## SiP in R-3m
r²SCAN+rVV10 shifted to the HSE06 gap results
refractive index at 589 nm (E ⊥ c): 3.39
refractive index along the c axis at 589 nm: 3.17